We ran r2SCAN+rVV10 on C8H5F3O2 in P21/c, no. 14 and found that its electron mass (at 4° from a) is 4.2 m_e, its electron mass (along b) is 33 m_e and its electron mass (at 4° from the normal to the ab plane) is 33 m_e. When Li10N3Br in P-6m2 is calculated with DFT (r2SCAN), the electron mass (in the ab plane) is 0.40 m_e and the electron mass (along c) is 0.36 m_e. We ran DFT (r2SCAN) on PdAs2O6 in P-31m, no. 162 and found that its electron mass (in the ab plane) is 2.9 m_e and its electron mass (along c) is 3.5 m_e. We ran DFT (r2SCAN) on Na2AgPdO4 in P2/m, no. 10 and found that its electron mass (at 9° from c) is 2.4 m_e, its electron mass (along b) is 7.5 m_e and its electron mass (at 9° from the normal to the bc plane) is 10 m_e. When PbPrO2Cl in P21/m, no. 11 is calculated with DFT (r2SCAN), the electron mass (along b) is 0.55 m_e, the electron mass (at 2° from the normal to the ab plane) is 1.3 m_e and the electron mass (at 2° from a) is 3.7 m_e. When Lu2(CN2)3 in R32, no. 155 is calculated with DFT (r2SCAN), the electron mass (in the ab plane) is 3.7 m_e and the electron mass (along c) is 0.96 m_e. We ran DFT (r2SCAN) on K2Na2Eu4Nb2O13 in C2/c, no. 15 and found that its electron mass (along c) is 35 m_e. When ZnMnTi2O6 in R3, no. 146 is calculated with r2SCAN+U, the electron mass (in the ab plane) is 3.9 m_e and the electron mass (along c) is 10 m_e. We ran r2SCAN+rVV10 on KLiTcCl6 in P-31c and found that its electron mass (in the ab plane) is 11 m_e and its electron mass (along c) is 40 m_e. We ran r2SCAN+rVV10 on RbHS3 in P21 and found that its electron mass (along b) is 2.1 m_e, its electron mass (at 3° from c) is 2.7 m_e and its electron mass (at 3° from the normal to the bc plane) is 5.0 m_e. We ran DFT (r2SCAN) on SrTaO2N in C2221 and found that its electron mass (along a) is 0.38 m_e, its electron mass (along c) is 0.43 m_e and its electron mass (along b) is 2.1 m_e. We ran DFT (r2SCAN) on LaCu3S3 in P-31m, no. 162 and found that its electron mass (in the ab plane) is 0.92 m_e and its electron mass (along c) is 0.97 m_e. When Y2RuO6 in P21/c, no. 14 is calculated with DFT (r2SCAN), the electron mass (at 3° from c) is 0.95 m_e, the electron mass (along b) is 2.1 m_e and the electron mass (at 3° from the normal to the bc plane) is 3.3 m_e. When DyTmO2(OH)2 in Pm, no. 6 is calculated with DFT (r2SCAN), the electron mass (along b) is 0.40 m_e, the electron mass (normal to the bc plane) is 0.49 m_e and the electron mass (along c) is 0.54 m_e. We ran r2SCAN+rVV10 on C10H18O5 in C2, no. 5 and found that its electron mass (along a) is 0.82 m_e and its electron mass (along b) is 1.9 m_e. When YSiS3 in P21/c, no. 14 is calculated with DFT (r2SCAN), the electron mass (at 14° from [10−1]) is 1.2 m_e, the electron mass (at 19° from [101]) is 2.8 m_e and the electron mass (along b) is 2.9 m_e. We ran DFT (r2SCAN) on Nb2Te3O11 in P21212 and found that its electron mass (along a) is 2.7 m_e and its electron mass (along b) is 19 m_e. We ran r2SCAN+rVV10 on TiC5H5Cl3 in P21/m, no. 11 and found that its electron mass (at 17° from the normal to the bc plane) is 16 m_e, its electron mass (along b) is 16 m_e and its electron mass (at 17° from c) is 22 m_e. When ordered Cs0.5K0.5SH in Pm, no. 6 is calculated with r2SCAN+rVV10, the electron mass (along b) is 0.39 m_e, the electron mass (at 17° from [10−1]) is 0.42 m_e and the electron mass (at 7° from [101]) is 0.61 m_e. When Na4NiSeO6 in C2, no. 5 is calculated with r2SCAN+U, the electron mass (at 7° from [101]) is 0.49 m_e, the electron mass (along b) is 0.54 m_e and the electron mass (at 10° from [10−1]) is 0.56 m_e. We ran r2SCAN+U on RbCeSn2Br8 in P-1 and found that its electron mass (along [1−10]) is 11 m_e. When Tl2SnCl5F in I4mm, no. 107 is calculated with r2SCAN+rVV10, the electron mass (in the ab plane) is 0.50 m_e and the electron mass (along c) is 0.59 m_e. We ran DFT (r2SCAN) on NaTlBe2F6 in C2/c, no. 15 and found that its electron mass (at 4° from c) is 0.73 m_e, its electron mass (along b) is 0.85 m_e and its electron mass (at 4° from the normal to the bc plane) is 0.91 m_e. We ran r2SCAN+rVV10 on CsHgRuCl6 in P312 and found that its electron mass (in the ab plane) is 3.7 m_e.